Computed values

Formula  Functional  Remark  Result
gaseous [BMe2Cl]2  PBE0-D3(BJ)  -  electric dipole moment 0.09 D; E(HOMO) -8.29 eV; calculated frontier orbital energy gap 7.50 eV; vibrational zero-point energy 411.3 kJ/mol; standard molar entropy at 298 K 497 J/(mol K); strongest infrared absorption peak, harmonic wavenumber 1102 cm-1
(111)-oriented Al3Sc with Al(N(CH3)2)2Cp adsorbed on its Al/Sc-terminated surface  r2SCAN+rVV10//rev-vdW-DF2  the same calculation in rev-vdW-DF2 missed its lab check  energy of formation from gaseous Al(N(CH3)2)2Cp -2.19 eV; energy of formation from Al(s), CH4(g), NH3(g) and H2(g) 8.26 eV